Computed values

YScSi₃N₄O₃ (Cmm2, orthorhombic) / DFT-PBEsol / electron effective mass m* 1.05 m_0
ordered MgTe₀.₇₅S₀.₂₅ (Pm3̄m, cubic) / DFT-PBEsol / electron effective mass m* 0.23 m_0
Y2GaN3 (R3) / DFT-PBE / electron effective mass m* 0.33 m_0
chromium(III) oxychloride (CrOCl) (Pmmn, orthorhombic), two-dimensional structure, 2 layers / rVV10 / electron effective mass m* 1.10 m_0